First-principles data

Q: What does LAK on r2SCAN geometries give for an In atom (bonded to 5 O; 2.44 Å from the defect) at an O vacancy (charge 0; the missing O was bonded to 4 In; nearest metals In at 1.9 Å, In at 1.9 Å, In at 2.3 Å, In at 2.4 Å and In at 3.8 Å) in amorphous indium-zinc oxide (5:1 In:Zn) (remark: such values missed their lab check, which had only other elements; a learned potential made the glass; it may ionize in a larger cell; the sign means little, as η is near 1)?
A: The C_Q(¹¹⁵In) is 322 MHz.